Calculated properties

LaYO₃(101̄1) surface (space group P6/mmm), t_film = 16.2 Å by HSE12 (remark: doubtful: it includes the strain energy of another functional's geometry) -> surface energy γ 0.75 J/m2
Pt₇SnSb₂(100) surface (space group I4/mmm), t_film = 7.9 Å by r²SCAN+SOC (remark: doubtful: it includes the strain energy of another functional's geometry) -> surface energy γ 1.30 J/m2
Hf₃TiBi₂P₂(112̄0) surface (space group P3m1), t_film = 9.4 Å by PET-OMAD-S (machine-learned potential) -> surface energy γ 1.53 J/m2
SrZrO₃(001) surface (space group C2/c), t_film = 11.1 Å by SevenNet-0 (machine-learned potential) -> surface energy γ 0.85 J/m2